First-principles data

With B2GP-PLYP-D3(BJ)//ωB97X-D3(BJ), we obtain for dissociative electron capture by gaseous HfO(OH)2 to give Hf(OH)2 + O⁻ (remark: not checked against measurements) an E_th (thermochemical, 0 K) of 5.57 eV.
With r2SCAN-D4//ωB97X-D3(BJ), we obtain for the gas-phase reaction e + (AlH3)2 → e + AlH3⁺ + AlH3⁻ (remark: not checked against measurements) an E_th (thermochemical, 0 K) of 11.19 eV.